First-principles data

HSE gives Pca2₁ ZrO<sub>2</sub> with 6.25% Gd on cation sites, compensated by vacancies on 1.56% of O sites (0 GPa, Zr<sub>30</sub>Gd<sub>2</sub>O<sub>63</sub> quasirandom supercell, single configuration, single domain, 1-axis on the long axis, 3-axis on the polarization vector as defined from cubic fluorite) (remark: not checked against measurements) a piezoelectric modulus d<sub>33</sub> of -0.7 pm/V, a piezoelectric modulus d<sub>31</sub> of -1.9 pm/V, a piezoelectric modulus d<sub>32</sub> of -2.9 pm/V, a piezoelectric modulus d<sub>15</sub> of -1.4 pm/V, a piezoelectric modulus d<sub>24</sub> of 9.9 pm/V and an effective thin-film piezoelectric constant d33,f, clamped in plane, along c of -2.21 pm/V.
r2SCAN+rVV10 gives Hf<sub>0.5</sub>Zr<sub>0.5</sub>O<sub>2</sub> (polar orthorhombic, Pca2_1) co-doped with La on 12.5% and Si on 6.25% of cation sites, with charge-compensating vacancies on 3.12% of the O sublattice (0 GPa, Hf<sub>13</sub>Zr<sub>13</sub>La<sub>4</sub>Si<sub>2</sub>O<sub>62</sub> quasirandom supercell, single configuration, single domain, 1-axis on the long axis, 3-axis on the polarization vector as defined from cubic fluorite) (remark: not checked against measurements; functionals disagree widely) a piezoelectric modulus d<sub>33</sub> of 2.2 pm/V and an effective thin-film piezoelectric constant d33,f, clamped in plane, along c of 0.00 pm/V.
r2SCAN+rVV10 predicts that polar orthorhombic (Pca21) HfO2 with In on 12.5% of the cation sites and Nb on 12.5% of the cation sites (stress-free, one quasi-random Hf24In4Nb4O64 cell, single domain, axis 1 the long one and 3 along the polarization as counted from fluorite) (remark: not checked against measurements) has a piezoelectric modulus d<sub>33</sub> of -2.2 pm/V, a piezoelectric modulus d<sub>31</sub> of -5.7 pm/V, a piezoelectric modulus d<sub>32</sub> of -1.5 pm/V, a piezoelectric modulus d<sub>15</sub> of -4.1 pm/V, a piezoelectric modulus d<sub>24</sub> of 7.3 pm/V and an effective thin-film piezoelectric constant d33,f, clamped in plane, along c of -4.15 pm/V.
r2SCAN+rVV10 predicts that Sc-doped wurtzite AlN with Sc on 41.7% of cation sites, confined to alternate (0001) planes (no applied stress or strain, Al<sub>28</sub>Sc<sub>20</sub>N<sub>48</sub> cell, mono-domain) has a piezoelectric modulus d<sub>33</sub> of 17.4 pm/V, a piezoelectric modulus d<sub>31</sub> of -6.8 pm/V, a piezoelectric modulus d<sub>15</sub> of -3.7 pm/V and an effective thin-film piezoelectric constant d33,f, clamped in plane, along c of 9.04 pm/V.
r²SCAN predicts that polar orthorhombic (Pca21) Hf0.5Zr0.5O2 with Al on 3.12% of the cation sites, Ga on 3.12% of the cation sites and compensating vacancies on 1.56% of the O sites (stress-free, one quasi-random Hf15Zr15AlGaO63 cell, single domain, axis 1 the long one and 3 along the polarization as counted from fluorite) (remark: not checked against measurements) has a piezoelectric modulus d<sub>33</sub> of -1.2 pm/V, a piezoelectric modulus d<sub>31</sub> of -5.1 pm/V, a piezoelectric modulus d<sub>32</sub> of -2.4 pm/V, a piezoelectric modulus d<sub>15</sub> of -5.3 pm/V, a piezoelectric modulus d<sub>24</sub> of 14.7 pm/V and an effective thin-film piezoelectric constant d33,f, clamped in plane, along c of -3.17 pm/V.
r2SCAN+rVV10 gives polar orthorhombic (Pca21) ZrO2 with Y on 6.25% of the cation sites, Gd on 6.25% of the cation sites and compensating vacancies on 3.12% of the O sites (stress-free, one quasi-random Zr28Y2Gd2O62 cell, single domain, axis 1 the long one and 3 along the polarization as counted from fluorite) (remark: not checked against measurements; a more distorted form of the stress-free polar phase is lower) a piezoelectric modulus d<sub>33</sub> of -2.1 pm/V, a piezoelectric modulus d<sub>31</sub> of 1.8 pm/V, a piezoelectric modulus d<sub>32</sub> of -3.3 pm/V, a piezoelectric modulus d<sub>15</sub> of 0.6 pm/V, a piezoelectric modulus d<sub>24</sub> of 11.7 pm/V and an effective thin-film piezoelectric constant d33,f, clamped in plane, along c of -2.64 pm/V.
r2SCAN+rVV10 predicts that zinc- and silicon-codoped wurtzite Al<sub>0.67</sub>Sc<sub>0.33</sub>N, with 8.33% and 8.33% of cation sites occupied, respectively (zero stress, single Al<sub>24</sub>Sc<sub>16</sub>Si<sub>4</sub>Zn<sub>4</sub>N<sub>48</sub> SQS, monodomain state) (remark: this method missed its lab check) has a piezoelectric modulus d<sub>33</sub> of 22.6 pm/V, a piezoelectric modulus d<sub>31</sub> of -8.2 pm/V, a piezoelectric modulus d<sub>15</sub> of -3.0 pm/V and an effective thin-film piezoelectric constant d33,f, clamped in plane, along c of 12.11 pm/V.
r²SCAN predicts that wurtzite AlN with Ga on 83.3% of the cation sites (stress-free, one quasi-random Ga40Al8N48 cell, single domain) (remark: the same calculation in r2SCAN+rVV10 missed its lab check) has a piezoelectric modulus d<sub>33</sub> of 2.7 pm/V, a piezoelectric modulus d<sub>31</sub> of -1.4 pm/V, a piezoelectric modulus d<sub>15</sub> of -3.0 pm/V and an effective thin-film piezoelectric constant d33,f, clamped in plane, along c of 2.02 pm/V.
r²SCAN gives wurtzite Al0.67Sc0.33N with Si on 4.17% of the cation sites and C on 4.17% of the anion sites (stress-free, one quasi-random Al30Sc16Si2C2N46 cell, single domain) (remark: the same calculation in r2SCAN+rVV10 missed its lab check) a piezoelectric modulus d<sub>33</sub> of 18.5 pm/V, a piezoelectric modulus d<sub>31</sub> of -6.6 pm/V, a piezoelectric modulus d<sub>15</sub> of -2.2 pm/V and an effective thin-film piezoelectric constant d33,f, clamped in plane, along c of 10.82 pm/V.
HSE predicts that lanthanum-substituted ZrO<sub>2</sub> in the ferroelectric o-phase (Pca21) with a cation doping level of 6.25%, a compensating vacancy concentration of 1.56% of O sites and sequential dopant filling of adjacent (001) cation layers (mechanically free, Zr<sub>30</sub>La<sub>2</sub>O<sub>63</sub> cell, monodomain, long axis as 1, polarization as 3, sign of P taken from the fluorite reference) (remark: not checked against measurements) has a piezoelectric modulus d<sub>33</sub> of -1.9 pm/V, a piezoelectric modulus d<sub>31</sub> of -4.2 pm/V, a piezoelectric modulus d<sub>32</sub> of -3.6 pm/V, a piezoelectric modulus d<sub>15</sub> of -3.5 pm/V, a piezoelectric modulus d<sub>24</sub> of 9.0 pm/V and an effective thin-film piezoelectric constant d33,f, clamped in plane, along c of -4.13 pm/V.
r²SCAN gives zinc- and titanium-codoped wurtzite Al<sub>0.67</sub>Sc<sub>0.33</sub>N, with 4.17% and 4.17% of cation sites occupied, respectively (zero stress, single Al<sub>28</sub>Sc<sub>16</sub>Ti<sub>2</sub>Zn<sub>2</sub>N<sub>48</sub> SQS, monodomain state) (remark: the same calculation in r2SCAN+rVV10 missed its lab check) a piezoelectric modulus d<sub>33</sub> of 24.4 pm/V, a piezoelectric modulus d<sub>31</sub> of -8.7 pm/V, a piezoelectric modulus d<sub>15</sub> of -2.2 pm/V and an effective thin-film piezoelectric constant d33,f, clamped in plane, along c of 12.90 pm/V.
r2SCAN+rVV10 gives ZrO<sub>2</sub> (polar orthorhombic, Pca2_1) co-doped with La on 12.5% and Ge on 6.25% of cation sites, with charge-compensating vacancies on 3.12% of the O sublattice (0 GPa, Zr<sub>26</sub>La<sub>4</sub>Ge<sub>2</sub>O<sub>62</sub> quasirandom supercell, single configuration, single domain, 1-axis on the long axis, 3-axis on the polarization vector as defined from cubic fluorite) (remark: not checked against measurements; the polar phase is strongly distorted; a more distorted form of the stress-free polar phase is lower) a piezoelectric modulus d<sub>33</sub> of -1.2 pm/V, a piezoelectric modulus d<sub>31</sub> of -0.9 pm/V, a piezoelectric modulus d<sub>32</sub> of -1.5 pm/V, a piezoelectric modulus d<sub>15</sub> of 2.0 pm/V, a piezoelectric modulus d<sub>24</sub> of 19.1 pm/V and an effective thin-film piezoelectric constant d33,f, clamped in plane, along c of -2.01 pm/V.